tungsten [Pm-3n], A15 phase, under uniaxial tensile stress along [111]
functional: DFT (r2SCAN)
min. W-W distance at max. stress (neighbors defined at zero strain): 2.6 Å
maximum W-W distance at maximum stress among pairs that are neighbors at zero strain: 3.07 Å